Simulation summary

Task: estimate the r2SCAN meta-GGA result for RuIrGeSi (Cmmm, No. 65).
Answer: mean density of states in a window of roughly ±0.2 eV centred on E_F 0.413 states/eV per atom

Task: estimate the PET-OMAD-S (machine-learned potential) result for GaAl2P3 (C222, No. 21).
Answer: heat of formation -0.51 eV atom⁻¹

Task: estimate the PET-MAD-S 1.6 (machine-learned potential) result for ordered Cd0.5Hg0.25Zn0.25S (R3m, No. 160) (remark: without LO-TO splitting).
Answer: top zone-centre optical mode 326 1/cm

Task: estimate the MACE-MPA-0 (machine-learned potential) result for AgCd2GaSe4 (I-42m, No. 121).
Answer: compression modulus 42 GPa